First-principles data

When the gas-phase dissociative ionization e⁻ + InCl2(OCH2CF3) → InCl(OCH2CF3)⁺ + Cl + 2 e⁻ is calculated with ωB97M-V//ωB97X-D3(BJ) (remark: not checked against measurements), the 0 K thermochemical threshold energy is 11.45 eV.
We ran TASK on a Si dangling bond (backed by three Si, a centre of the Pb family) near the interface of SiO2 on Si(001) (model 2) (1.3 Å into the Si from interface 2) (remark: one site in one model; the same calculation in HSE06 failed its lab check) and found that its effective correlation energy U_eff at charge state 0 is 1.06 eV.